Simulation summary

[RPBE//rev-vdW-DF2] AlH(CH₃)Cl* dissociation to AlH(CH₃)* + Cl* on the RuAl(110) surface exposing both Al and Ru: forward barrier Ea,fwd, referenced to the adsorbed reactant = 0.13 eV, ETS relative to the gas-phase reactant = -1.98 eV
[PBEsol on HSE06 geometries] theta-alumina, magnesium substitutional on aluminum neighboring a magnesium substitutional on aluminum, charge 0, spin 1, on the Al site with 6 O at a mean 1.93 Å and the Al site with 6 O at a mean 1.93 Å, about Ci symmetry, nucleus: Al with 4 O at 1.73 to 1.82 Å, 1.82 Å from the atom with the most spin, mean of 2 alike (remark: the isotropic part lacks core polarization): ²⁷Al isotropic hyperfine coupling constant = -7.47 MHz, ²⁷Al anisotropic hyperfine constant b (A∥ = a + 2b) = 0.38 MHz
[LAK on r2SCAN geometries] amorphous InGaZnO_x (In/Ga/Zn molar ratio 1/3/6), Zn atom (bonded to 5 O; to 6 O without the defect; 3.46 Å from the defect) at an O vacancy with one H 2.4 Å away (charge -1; as H on metal; the missing O was bonded to 2 In, 1 Ga and 1 Zn; the metals nearest to the vacant site are In at 1.7 Å, Ga at 1.9 Å, Zn at 2.3 Å, In at 2.6 Å and Zn at 3.4 Å) (remark: such values missed their lab check; a learned potential made the glass; it may ionize in a larger cell; metals trap two of the electrons, and in HSE06 such forms are almost never as stable as charge +1): electric quadrupole interaction constant C_Q(⁶⁷Zn) = -18.6 MHz
[binary-encounter-Bethe (BEB) theory on G0W0 levels//ωB97X-D3(BJ)] gaseous MoO2Cl2, name: dichlorodioxomolybdenum (remark: not checked against measurements): total electron ionization cross section at 200 eV = 10.8 Å², total electron ionization cross section at 500 eV = 6.50 Å², total electron ionization cross section at 1000 eV = 3.98 Å²